intermetallic MgZrPd2Bi2 [I-42d], at a temperature of 300 K
functional: r2SCAN
frequency at which the normalised accumulated lattice thermal conductivity for 100 nm crystallites reaches 50%: 45 cm-1
frequency at which the normalised accumulated lattice thermal conductivity for 100 nm crystallites reaches 90%: 83 cm-1

MoFeSi (molybdenum iron silicide) [F-43m], at a temperature of 300 K
functional: r2SCAN
frequency at which the normalised accumulated lattice thermal conductivity for 100 nm crystallites reaches 50%: 149 cm-1
frequency at which the normalised accumulated lattice thermal conductivity for 100 nm crystallites reaches 90%: 281 cm-1

BaZrSi3O9 [P-6c2], at 600 K
functional: r2SCAN
frequency at which the normalised accumulated lattice thermal conductivity for 100 nm crystallites reaches 50%: 72 cm-1
frequency at which the normalised accumulated lattice thermal conductivity for 100 nm crystallites reaches 90%: 410 cm-1

CaGa2O4 [P21/c], at 600 K
functional: r2SCAN
frequency at which the normalised accumulated lattice thermal conductivity for 100 nm crystallites reaches 50%: 45 cm-1
frequency at which the normalised accumulated lattice thermal conductivity for 100 nm crystallites reaches 90%: 242 cm-1